First-principles data

* the reaction Al(Me-amd)(CH3)* → Al(CH3)* + Me-amd* on Al/Ni-terminated NiAl(110), Me-amd: N,N'-dimethylacetamidinate: r2SCAN+rVV10//rev-vdW-DF2 (remark: the same calculation in rev-vdW-DF2 missed its lab check; DFT didn't follow the whole path) activation barrier from the adsorbed reactant 0.48 eV
* the reaction MoO2Br2* → MoO2Br* + Br* on Mo(110) precovered with 10.7 H per nm², 1.12 nm² cell: rev-vdW-DF2 (remark: this method missed its lab check on clean surfaces' barriers; it may split as it lands; the layer rearranges into a higher form than its reference, and a lower one may exist) activation barrier from the adsorbed reactant 0.21 eV
* Ru(acac)3* decomposition to Ru(CH3C(O)CHC(CH2)O)(acac)2* and H* over Ru(10-11), acac: acetylacetonate: RPBE//rev-vdW-DF2 (remark: close to its periodic image, so may depend on the cell's size; the barrier may be far too high, as the path may not begin at the reactant's lowest pose) activation barrier from the adsorbed reactant 0.34 eV
* *CFO → *CO + *F over Ir(211): RPBE//rev-vdW-DF2 (remark: the saddle is mainly another motion than the bond's breaking) activation barrier from the adsorbed reactant 0.43 eV